DFT results

Ca₄RuN₄ [P1̄, No. 2] was studied in r2SCAN (remark: without LO-TO splitting), where its maximum zone-center phonon frequency (no LO-TO splitting) equals 750 1/cm.

SrGaN [P4/nmm, No. 129] was studied in PBEsol, where its unit cell dimension a equals 3.762 Å, its c lattice constant equals 7.697 Å, its volumetric mass density equals 5.225 g/cc and its mean distance to the closest neighbouring atom equals 2.094 Å.